Crystal & Space group & Functional & Result \\
\hline
Y2Fe3Ge4 & Cmce & DFT (r2SCAN) & Ge 4p electron count per atom (filled states) 3.0; DOS-weighted average of E − E$_{F}$ over occupied Ge 4p states -3.24 eV \\
CaMgMo$_{2}$O$_{8}$ & No. 119 & DFT (r2SCAN) & Mo 4d electron count per atom (filled states) 3.4; molybdenum 4d band centre (filled states only, valence band top at zero) -3.54 eV; O 2p electron count per atom (filled states) 4.9; oxygen 2p band centre (filled states only, valence band top at zero) -1.78 eV \\
BaAg$_{2}$GeAs & No. 107 & DFT (r2SCAN) & Ba 5p electron count per atom (filled states) 6.0; DOS-weighted average of E − E$_{F}$ over occupied Ba 5p states -13.56 eV; Ag 4d electron count per atom (filled states) 9.8; DOS-weighted average of E − E$_{F}$ over occupied Ag 4d states -4.89 eV; Ge 4s electron count per atom (filled states) 1.6; DOS-weighted average of E − E$_{F}$ over occupied Ge 4s states -8.54 eV \\
RbBi$_{3}$O$_{4}$Cl$_{2}$ & No. 38 & DFT (r2SCAN) & Rb 4p electron count per atom (filled states) 6.0; rubidium 4p band centre (filled states only, valence band top at zero) -8.53 eV; Bi 6s electron count per atom (filled states) 1.7; bismuth 6s band centre (filled states only, valence band top at zero) -8.06 eV; Bi 6p electron count per atom (filled states) 1.4; bismuth 6p band centre (filled states only, valence band top at zero) -2.89 eV \\